perovskite RbMnF3 / GGA-PBE / largest spin moment on one atom: 4.409 μB